SiOCH model surface of methylated a-SiO$_{2}$ (2.8 Si-CH$_{3}$/nm², 1.4 OH/nm²), reaction O-H* + Ru(dmbd)(CO)3 → O-Ru(CO)3(dmbd·H)* (Ru(dmbd)(CO)3 = tricarbonyl(2,3-dimethylbutadiene)ruthenium) at a full inhibitor layer of bis(dimethylamino)dimethylsilane (bound by SiMe2(NMe2)2 + H* → SiC4H12N* + C2H7N; 0.7 per nm²), at a gas pressure of 10 Pa, in a 1.45 nm² simulation cell by transition-state theory on rev-vdW-DF2//r2SCAN+rVV10 (remark: not checked against measurements; one patch of a glass that a learned potential made; the slab may have a lower form; with estimated vibrations) → log10 of the rate constant of the reaction from the adsorbed state in s⁻¹ (250 °C) -18.1
clean (110) facet of W, reaction Mo(C6H6)2 → Mo(C6H6)* + C6H6* at a full inhibitor layer of acetic acid (bound by AcOH → C2H3O2* + ½ H2; 7.4 per nm²), at a gas pressure of 10 Pa, in a 1.48 nm² simulation cell by transition-state theory on optB88-vdW//r2SCAN+rVV10 (remark: not checked against measurements; a surface atom is drawn up, over an unknown barrier; from a constrained structure, not a true saddle; includes a rearrangement of the surface; its electronic state is in doubt; the inhibitors move aside, over an unknown barrier; with estimated vibrations) → log10 of the rate constant of the reaction from the adsorbed state in s⁻¹ (250 °C) -74.9
amorphous Al$_{2}$O$_{3}$ surface with an OH density of 7.2 nm⁻², reaction SiMe3(NMe2) → SiMe3* + NMe2* (SiMe3(NMe2) = (dimethylamino)trimethylsilane), at a gas pressure of 10 Pa, in a 1.11 nm² simulation cell by transition-state theory on optB88-vdW//r2SCAN+rVV10 (remark: r2SCAN+rVV10 missed its lab check on sticking probabilities; one patch of a glass that a learned potential made; the slab has a lower form; with estimated vibrations) → log10 of the rate constant of the reaction from the adsorbed state in s⁻¹ (250 °C) 0.4
amorphous Si3N4 with 4.3 NH2 and 4.3 NH per nm², reaction Ru(dmbd)(CO)3 → Ru(dmbd)(CO)2* + CO (Ru(dmbd)(CO)3 = tricarbonyl(2,3-dimethylbutadiene)ruthenium) at a full inhibitor layer of acetylacetone (enol) (bound by Hacac + NH2* → C5H7O2* + NH3; 3.4 per nm²), 1.16 nm² cell, gas at 10 Pa by transition-state theory on optB88-vdW//r2SCAN+rVV10 (remark: not checked against measurements; a structure isn't fully relaxed; from a constrained structure, not a true saddle; its edge-sharing tetrahedra may be unusually reactive; one patch of a glass that a learned potential made; the slab has a lower form; with estimated vibrations) → log10 of the rate constant of the reaction from the adsorbed state in s⁻¹ (250 °C) -59.8
clean (0001) facet of Ru, reaction Hf(NMe2)4 → Hf(NMe2)3* + NMe2* (Hf(NMe2)4 = tetrakis(dimethylamido)hafnium) at a full inhibitor layer of benzotriazole (bound by benzotriazole → C6H5N3*; 1.9 per nm²), at a gas pressure of 10 Pa, in a 1.57 nm² simulation cell by transition-state theory on optB88-vdW//r2SCAN+rVV10 (remark: not checked against measurements; an unconfirmed saddle; with estimated vibrations) → log10 of the rate constant of the reaction from the adsorbed state in s⁻¹ (250 °C) 7.6
amorphous HfO$_{2}$ surface with an OH density of 6.7 nm⁻², reaction C4H12NSi* + H2 → C4H13NSi + H* at a full inhibitor layer of bis(dimethylamino)dimethylsilane (bound by SiMe2(NMe2)2 + H* → SiC4H12N* + C2H7N; 1.7 per nm²), at a gas pressure of 10 Pa, in a 1.19 nm² simulation cell by transition-state theory on ωB97M-V//r2SCAN+rVV10 (remark: r2SCAN+rVV10 missed its lab check on layers' densities and losses; from a constrained structure, not a true saddle; one patch of a glass that a learned potential made; with estimated vibrations) → log10 of the rate constant of the reaction from the adsorbed state in s⁻¹ (250 °C) -18.1